Calculated properties

r2SCAN-D4//ωB97X-D3(BJ) run on gas-phase dissociative electron attachment e⁻ + Rh(CO)(CNMe) → Rh(CNMe)⁻ + CO, CNMe: methyl isocyanide (remark: not checked against measurements) finished: thermochemical threshold E_th(0 K) = 1.04 eV
HSE06-D3(BJ)//r2SCAN+rVV10 run on ScF3(100) at its sixfold site, reaction ScCl2* + F* + SiCl4(g) → ScCl3* + SiFCl3(g) at a top Sc atom (originally bonded to 6 F), 1.62 nm² cell (remark: not checked against measurements; a state may be metastable) finished: reaction energy of the ligand's uptake = 0.08 eV